Computed values

Task: estimate the Tersoff (force field) result for beta-BeO (-1% uniaxial deformation along [001]).
Answer: strain energy Es 1.175 meV atom⁻¹ and uniaxial stress (tension positive) -4.732 GPa

Q: What does HSE give for MgLuCu3Ag (R3m, no. 160) (lattice fixed to that of MgScCu3Ag)?
A: The calculated band-gap energy is 0.00 eV.

Task: estimate the TASK result for InGa4P2Bi3 (R3m, no. 160).
Answer: calculated band-gap energy 0.00 eV

Task: estimate the GGA-PBEsol result for YIn3N4 (P-43m).
Answer: highest Gamma-point phonon wavenumber of the calculated cell 590.7 cm-1

Task: estimate the GGA-PBEsol result for Fe2CoIr6 (P-31m, no. 162) ((0001) biaxial strain, ε = +1.5%).
Answer: average volume per atom 13.4 Å^3/atom

Task: estimate the r²SCAN result for kesterite Ag2ZnSnS4.
Answer: E_f -0.52 eV atom⁻¹

Task: estimate the MACE-MPA-0 (machine-learned potential) result for RhNiMg2 (P4/mmm, no. 123).
Answer: average volume per atom 14.8 Å^3/atom

Task: estimate the GW (G0W0 from HSE06) result for rock-salt ZnO (Fm-3m, no. 225).
Answer: calculated band-gap energy 3.21 eV
When ZnO (wurtzite, P63mc) is measured, the band gap is 3.37 eV (bulk).

Task: estimate the HSE result for Ca2Pt3Au (R-3m).
Answer: elastic constant C33 205.2 GPa, elastic constant C44 43.21 GPa, Voigt-Reuss-Hill Poisson ratio ν_VRH 0.318, isotropic aggregate VP 3.989 km s⁻¹, aggregate shear-wave velocity VS 2.061 km s⁻¹ and Debye temperature derived from elastic moduli 256.0 K

Q: What does LDA give for RuAuZn2 (Fm-3m, no. 225)?
A: The density of states N(E) averaged over approximately EF ± 0.2 eV is 0.367 states/eV per atom and the Fermi-surface average of vF is 5.616 10⁵ m/s.

Q: What does BLYP give for Sr2Ru (Fm-3m, no. 225)?
A: The average volume per atom is 31.9 Å^3/atom.

Task: estimate the r²SCAN result for In3Al2P5 (I-4m2, no. 119).
Answer: me* 0.23 m₀

Q: What does GGA-PBEsol give for AgAl5 (Pmmm)?
A: The lowest q = 0 optical phonon frequency ν_opt (minus sign if imaginary) is 81.64 cm-1.

Q: What does SG4 give for LaSi2TaO8 (I-4m2, no. 119)?
A: The reciprocal of the direction-averaged inverse hole effective mass is 1.240 m₀.

Task: estimate the r²SCAN result for Ca8N4Se (F-43m).
Answer: average volume per atom 23.0 Å^3/atom

Q: What does r2SCAN+SOC give for MoPt2 (Immm, no. 71) (-1% uniaxial deformation along [010])?
A: The density of states N(E) averaged over approximately EF ± 0.2 eV is 0.603 states/eV per atom, the Fermi-surface average of vF is 5.067 10⁵ m/s, the strain energy Es is 1.311 meV atom⁻¹ and the uniaxial stress (tension positive) is -2.768 GPa.

Q: What does LDA give for Mg3CdTeS3 (R3m)?
A: The E_f is -1.14 eV atom⁻¹.

Q: What does GGA-PBEsol give for YScO2S (P4mm, no. 99)?
A: The average volume per atom is 16.6 Å^3/atom.

Task: estimate the HSE result for TaW3 (Immm, no. 71) ((001) biaxial strain, ε = -1%).
Answer: density of states N(E) averaged over approximately EF ± 0.2 eV 0.310 states/eV per atom, Fermi-surface average of vF 8.533 10⁵ m/s, strain energy Es 5.138 meV atom⁻¹ and average in-plane stress (tensile positive) -5.197 GPa

Task: estimate the GGA-PBEsol result for Ca4Pd4LiZn (C2/m, no. 12).
Answer: lowest q = 0 optical phonon frequency ν_opt (minus sign if imaginary) 77.16 cm-1

Task: estimate the r²SCAN result for MnRhBi (F-43m, no. 216).
Answer: total magnetic moment per atom 1.27 μ_B/atom

Q: What does r2SCAN+D3(BJ) give for TiPt2S3Se3 (Cm)?
A: The calculated lowest direct bandgap is 0.770 eV.

Q: What does PBEsol+DMFT give for VMg3Se4 (P-43m, no. 215)?
A: The largest long-lived d-shell local moment in the paramagnetic state is 2.886 μ_B and the largest unscreened (instantaneous) d-shell local moment is 3.047 μ_B.

Task: estimate the vdW-DF2 result for Zr2HfTi3O2 (Imm2, no. 44).
Answer: average volume per atom 16.4 Å^3/atom